ML α-In2Se3, in a form that is polar, but stacked as AbBaC, on its own relaxed lattice by DFT-LDA (remark: not checked against measurements) => relative energy with respect to the polar structure 10.61 meV per 5-atom cell
an α-In2Se3-type monolayer of In2S3, at -4% biaxial strain, in a form that is polar, but stacked as AbBaC, on the polar form's lattice by GGA-PBEsol (remark: not checked against measurements) => relative energy with respect to the polar structure 12.26 meV per 5-atom cell
Ga2Se3 (monolayer, structure type α-In2Se3), at -4% biaxial strain, in a form with sixfold metals and the middle anion moved along a lattice vector, on the polar form's lattice by r²SCAN (remark: not checked against measurements) => relative energy with respect to the polar structure 87.54 meV per 5-atom cell
Ga2S3 (monolayer, structure type α-In2Se3), in a form with sixfold metals and the middle anion centred (AbCaB), on its own relaxed lattice by GGA-PBEsol (remark: not checked against measurements) => relative energy with respect to the polar structure 294.95 meV per 5-atom cell